First-principles data

When a (001)-oriented slab of TiSi2 (thickness of about 11 Å, with substitution of the outermost Ti by V) is calculated with DFT (r2SCAN), the WF is 4.06 eV.

When bismuth at the hafnium position in ordered Hf0.5Zr0.5O2 (P-4m2) (25% Bi-doped) is calculated with DFT-PBEsol, the theoretical max. energy gap near E_F is 3.155 eV and the theoretical E_LUMO − E_HOMO is 0.092 eV.

When neutral tellurium on the tungsten site (site 2 of 3) in ordered W0.75Mo0.25Se1.25Te0.75 (P3m1) (36-atom host supercell, chemical potentials taken from the elemental phases) is calculated with rev-vdW-DF2, the defect formation enthalpy ΔH_f is 3.23 eV.

We ran PET-OMat-S (machine-learned potential) on the (001) surface of YbSi (Cmcm) (11.5 Å film) and found that its surface energy γ is 1.25 J m⁻².